First-principles data

At the PET-MAD-S 1.6 (machine-learned potential) level, the (010) surface of TaW3Mo4 (Immm) (6.7 Å film) shows a surface energy of 3.16 J/m2. According to GAM, the (100) facet of Sr-Pt-Ga compound SrPtGa3 (Cmcm, no. 63) (9.4 Å thick film) (remark: doubtful) has a density of states within about 0.2 eV of the Fermi level of 0.404 states/eV per atom. At the r2SCAN meta-GGA level, the (001) surface of CrAl8 (I4/mmm) (7.8 Å film) shows a magnetic moment of 0.40 μB/atom. According to PET-OMAD-S (machine-learned potential), the Zn2SrGeSi (100) surface (I4mm, no. 107) (4.3 Å thick film) has a surface energy of 0.86 J/m2. At the r2SCAN meta-GGA level, the neutral P vacancy (V_P) (next to 7 Mg) in calcium magnesium phosphide CaMg5P4 (P-3m1, no. 164) (40-atom simulation cell) shows a largest spin moment on one atom of 0.061 μB. According to HSE06 hybrid DFT, the LaSeO3F (001) surface (P2_1/m, no. 11) (13.4 Å thick film) has a surface energy of 0.51 J/m2. According to HISS, the (100) facet of cesium calcium bromide CsCaBr3 (Cmcm, no. 63) (8.6 Å thick film) has an ionization potential of 7.00 eV. According to SevenNet-l3i5 (machine-learned potential), BaIrRhSi2 (I-4m2) has a volume of 20.7 Å³/atom.